## TiSi2 in Fddd, I at a vacancy trap on the Ti sublattice, I next to 4 Ti and 10 Si, one Si atom moved from its own site to a site of Ti
RPBE on rescaled r2SCAN geometries results
remark: not checked against measurements; the small cell strains the interstitial, raising its energy
binding energy Eb between the vacancy and the I interstitial (zero-point vibrations omitted, positive if binding is favourable): 2.47 eV
I–vacancy binding energy (relative to interstitial I, positive for attraction, with r2SCAN ZPE correction): 2.47 eV